Q: What does DFT-HSE06 give for As replacing O (As_O) in beta-gallium(III) oxide (O site with 4 Ga ligands, mean bond length 2.01 Å, net spin moment 0 μB when the charge is +3 and 1 μB when it is +2, metastable geometry at charge +2) (remark: it has rearranged away from the named sites; one charge is never the lowest (negative U); the host also self-traps holes; from an extrapolated curve; such barriers missed their lab check, and real ones can be far lower)?
A: The Marcus barrier for valence-band hole capture by the +2 charge state is 0.42 eV.

Q: What does DD-r2SCAN give for Pt on Ga's site in CuAu-I ordered InGaAs2 (P-4m2) (net spin 0 μB at charge +1 and 1 μB at charge 0) (remark: the spin is unsure; such barriers missed their lab check, and real ones can be far lower)?
A: The electron capture barrier from Marcus theory (initial charge state +1) is 0.55 eV, the classical hole capture barrier at charge 0 from the configuration coordinate diagram is 0.08 eV and the Marcus barrier for valence-band hole capture by the 0 charge state is 0.05 eV.

Task: estimate the DFT-HSE06 result for Fe replacing Al (Fe_Al) in corundum (aluminum oxide) (total magnetization (μB): 4 for q = +1, 5 for q = 0, metastable minimum for q = +1) (remark: the carrier changes its orbital on the way; such barriers missed their lab check, and real ones can be far lower).
Answer: Marcus barrier for valence-band hole capture by the 0 charge state 0.01 eV

Task: estimate the HISS result for Li on In's site in zinc-blende InP (F-43m) (net spin 1 μB at charge -1 and 0 μB at charge -2) (remark: from an extrapolated curve; such barriers missed their lab check, and real ones can be far lower).
Answer: electron capture barrier from Marcus theory (initial charge state -1) 0.29 eV, classical hole capture barrier at charge -2 from the configuration coordinate diagram 0.02 eV and Marcus barrier for valence-band hole capture by the -2 charge state 0.00 eV

Task: estimate the DFT-HSE06 result for Os replacing Hf (Os_Hf) in monoclinic hafnia (spin-polarized, total moment 2 μB at charge state 0 and 1 μB at charge state -1) (remark: the host also self-traps holes; such barriers missed their lab check, and real ones can be far lower).
Answer: Marcus barrier for valence-band hole capture by the -1 charge state 2.18 eV

Q: What does DFT-HSE06 give for Be on Al's site next to a vacancy of Al in wurtzite AlN (P63mc) (net spin 1 μB at charge -1 and 0 μB at charge -2) (remark: the spin is unsure; may be a broken-symmetry spin state; the pair isn't bound at some charges; such barriers missed their lab check, and real ones can be far lower)?
A: The Marcus barrier for valence-band hole capture by the -2 charge state is 1.05 eV.

Q: What does DD-r2SCAN give for a vacancy on the O sublattice complexed with As replacing Si (V_O–As_Si) in low quartz (silica) (total magnetization (μB): 0 for q = +1, 1 for q = 0, metastable minimum for q = 0) (remark: other motions may carry the capture; one vibration describes it poorly; from an extrapolated curve; such barriers missed their lab check, and real ones can be far lower)?
A: The Marcus barrier for valence-band hole capture by the 0 charge state is 0.65 eV.

Q: What does DFT-r2SCAN give for Ge on N's site in β-Si3N4 (P63/m) (on the N site with 3 Si neighbours at a mean 1.73 Å, net spin 0 μB at charge +3 and 1 μB at charge +2, in a metastable form at charge +3) (remark: one charge is never the lowest (negative U); one vibration describes it poorly; one charge would lose its carrier to a band; from an extrapolated curve; such barriers missed their lab check, and real ones can be far lower)?
A: The Marcus barrier for valence-band hole capture by the +2 charge state is 0.62 eV.

Task: estimate the HISS result for Cu at a substitutional site (Cu_Ge) in diamond-cubic germanium (spin-polarized, total moment 2 μB at charge state -1 and 1 μB at charge state -2) (remark: the spin is unsure; other motions may carry the capture; such barriers missed their lab check, and real ones can be far lower).
Answer: Marcus barrier for valence-band hole capture by the -2 charge state 0.39 eV

Task: estimate the DD-r2SCAN result for Rh at a substitutional site (Rh_Si) in diamond cubic silicon (spin-polarized, total moment 1 μB at charge state 0 and 0 μB at charge state -1) (remark: such barriers missed their lab check, and real ones can be far lower).
Answer: electron capture barrier from Marcus theory (initial charge state 0) 0.00 eV and Marcus barrier for valence-band hole capture by the -1 charge state 0.74 eV

Task: estimate the DFT-r2SCAN result for Au replacing Ga (Au_Ga) in wurtzite gallium nitride (spin-polarized, total moment 2 μB at charge state 0 and 1 μB at charge state -1) (remark: such barriers missed their lab check, and real ones can be far lower).
Answer: electron capture barrier from Marcus theory (initial charge state 0) 0.42 eV and Marcus barrier for valence-band hole capture by the -1 charge state 0.34 eV

Task: estimate the DD-r2SCAN result for Ni replacing Si (Ni_Si) in 4H-silicon carbide (Si(h) site, total magnetization 1 μ_B (q = +1) and 2 μ_B (q = 0)) (remark: such barriers missed their lab check, and real ones can be far lower).
Answer: Marcus barrier for valence-band hole capture by the 0 charge state 0.05 eV

Q: What does DFT-HSE06 give for Mn replacing Ga (Mn_Ga) in cubic gallium arsenide (spin-polarized, total moment 4 μB at charge state 0 and 5 μB at charge state -1) (remark: depends on the cell's size; such barriers missed their lab check, and real ones can be far lower)?
A: The Marcus barrier for valence-band hole capture by the -1 charge state is 0.04 eV.

Q: What does DFT-r2SCAN give for Re replacing Zr (Re_Zr) in baddeleyite (zirconium dioxide) (spin-polarized, total moment 0 μB at charge state +3 and 1 μB at charge state +2) (remark: such barriers missed their lab check, and real ones can be far lower)?
A: The electron capture barrier from Marcus theory (initial charge state +3) is 1.91 eV.

Task: estimate the HISS result for C on Si's site next to a vacancy of Si in zinc-blende SiGe (F-43m) (an ordered alloy, net spin 0 μB at charge 0 and 1 μB at charge -1) (remark: the same atoms are lower as another defect; the spin is unsure; such barriers missed their lab check, and real ones can be far lower).
Answer: electron capture barrier from Marcus theory (initial charge state 0) 0.49 eV and Marcus barrier for valence-band hole capture by the -1 charge state 0.51 eV

Task: estimate the DD-r2SCAN result for a vacancy on the In sublattice (V_In) in c-indium(III) oxide (In site with 6 O ligands, mean bond length 2.18 Å, net spin moment 1 μB when the charge is -2 and 0 μB when it is -3, metastable geometry at charge -2) (remark: one charge is never the lowest (negative U); the host also self-traps holes; such barriers missed their lab check, and real ones can be far lower).
Answer: Marcus barrier for valence-band hole capture by the -3 charge state 0.28 eV

Q: What does DFT-HSE06 give for a vacancy on the In sublattice (V_In) in InGaZnO4 (IGZO) (P2/m) (cation-ordered structure, In site coordinated by 6 O, average distance 2.19 Å, total magnetic moment 1 μB for q = 0 and 2 μB for q = -1, metastable configuration for q = 0) (remark: may be a broken-symmetry spin state; one charge is never the lowest (negative U); other motions may carry the capture; the carrier changes its orbital on the way; from an extrapolated curve; such barriers missed their lab check, and real ones can be far lower)?
A: The electron capture barrier from Marcus theory (initial charge state 0) is 0.31 eV.

Task: estimate the HISS result for Ru on Ga's site in zinc-blende GaP (F-43m) (net spin 0 μB at charge +1 and 1 μB at charge 0) (remark: such barriers missed their lab check, and real ones can be far lower).
Answer: electron capture barrier from Marcus theory (initial charge state +1) 2.18 eV, classical hole capture barrier at charge 0 from the configuration coordinate diagram 0.62 eV and Marcus barrier for valence-band hole capture by the 0 charge state 0.45 eV

Q: What does DFT-r2SCAN give for Mn replacing La (Mn_La) in A-type lanthana (spin-polarized, total moment 2 μB at charge state +2 and 3 μB at charge state +1) (remark: one charge is never the lowest (negative U); such barriers missed their lab check, and real ones can be far lower)?
A: The electron capture barrier from Marcus theory (initial charge state +2) is 0.54 eV.

Task: estimate the DFT-HSE06 result for Pt replacing Hf (Pt_Hf) in ordered Hf0.5Zr0.5O2 (Pc) (total magnetization (μB): 1 for q = -1, 0 for q = -2, metastable minimum for q = -1) (remark: the host also self-traps holes; such barriers missed their lab check, and real ones can be far lower).
Answer: Marcus barrier for valence-band hole capture by the -2 charge state 0.15 eV